Relaxed structures from a DFT study of the aqueous oxidation of the Si-Ge bond of SiH2(OH)-GeH3 (a cluster model of SiGe) by H2O2 with HF; 3 further explicit waters, its parts already together, multistep oxidation

They can include metastable forms and fragments. Learned potentials proposed many of the starting structures.

The reactants' complex (1 F, 1 Ge, 15 H, 6 O and 1 Si atoms, singlet), relaxed in B3LYP-D4 in a continuum of water:
24
pbc="F F F"
O -1.264 0.875 -1.055
Si -1.298 -0.07 -2.427
Ge -0.634 -2.323 -1.974
O 0.932 2.159 -0.239
O 1.953 1.258 -0.706
F -2.179 -0.111 1.175
O 0.745 2.285 2.511
O -0.241 -0.181 2.508
O 1.758 -0.984 0.873
H -1.66 0.507 -0.218
H -0.372 0.581 -3.383
H -2.665 -0.07 -3.015
H 0.846 -2.402 -1.536
H -0.794 -3.197 -3.236
H -1.493 -2.938 -0.849
H 0.09 1.735 -0.571
H 1.899 0.49 -0.08
H 0.844 2.323 1.528
H -1.263 -0.152 1.819
H 0.134 3.004 2.734
H 0.474 -0.591 1.952
H 0.066 0.768 2.618
H 1.542 -1.705 0.257
H 2.579 -1.26 1.312

The products' complex (1 F, 1 Ge, 15 H, 6 O and 1 Si atoms, singlet), relaxed in B3LYP-D4 in a continuum of water:
24
pbc="F F F"
O 0.107 1.281 -1.729
Si 0.634 -0.218 -2.166
Ge 2.056 -1.465 0.4
O 0.762 -1.237 -0.883
O -0.284 0.987 2.32
F -2.345 1.49 -1.033
O 1.193 2.419 0.542
O -2.335 0.16 0.915
O -1.653 -2.212 0.004
H 0.846 2.083 -0.318
H 1.964 -0.012 -2.779
H -0.333 -0.838 -3.098
H 2.922 -0.2 0.375
H 2.823 -2.727 -0.013
H 1.273 -1.643 1.705
H -0.865 1.388 -1.493
H 0.263 0.223 2.559
H -2.358 0.805 -0.018
H 0.281 1.524 1.703
H 0.977 3.364 0.553
H -2.117 -0.779 0.619
H -1.549 0.469 1.476
H -0.753 -1.976 -0.325
H -1.508 -2.886 0.686

The products' complex (1 F, 1 Ge, 15 H, 6 O and 1 Si atoms, singlet), relaxed in B3LYP-D4 in a continuum of water:
24
pbc="F F F"
O 0.743 1.161 -1.396
Si 0.986 -0.409 -1.834
Ge 1.921 -1.991 0.756
O 0.766 -1.428 -0.561
O -0.99 0.674 2.433
F -3.183 -0.058 -0.888
O 1.262 1.717 1.288
O -1.725 2.114 -1.56
O -1.702 -1.141 0.617
H 1.139 1.546 0.326
H 2.386 -0.508 -2.3
H 0.008 -0.789 -2.876
H 3.182 -1.127 0.612
H 2.17 -3.476 0.466
H 1.164 -1.749 2.064
H -0.186 1.534 -1.472
H -0.747 0.276 3.282
H -2.518 -0.553 -0.215
H 2.053 1.211 1.53
H -0.147 1.049 2.07
H -1.95 2.398 -2.459
H -2.325 1.356 -1.37
H -0.848 -1.325 0.154
H -1.46 -0.484 1.333

An intermediate (1 F, 1 Ge, 15 H, 6 O and 1 Si atoms, singlet), relaxed in B3LYP-D4 in a continuum of water:
24
pbc="F F F"
O 2.195 -1.94 0.634
Si 0.837 0.025 0.293
Ge -0.011 -1.206 -1.574
O 0.134 2.442 1.065
O -0.131 1.452 0.033
F -3.967 1.576 1.117
O -2.622 1.784 -0.868
O -1.814 1.862 2.813
O 3.761 -2.34 -1.569
H 1.694 -2.76 0.769
H 2.211 0.559 0.213
H 0.424 -0.399 1.646
H -1.223 -0.509 -2.228
H -0.454 -2.614 -1.125
H 1.077 -1.373 -2.654
H -3.421 1.645 0.248
H -1.679 1.649 -0.571
H -0.59 2.245 1.73
H 3.258 -1.944 -2.299
H -2.791 1.078 -1.512
H -1.628 1.004 3.227
H -2.634 1.719 2.295
H 4.59 -1.836 -1.541
H 2.785 -2.122 -0.141
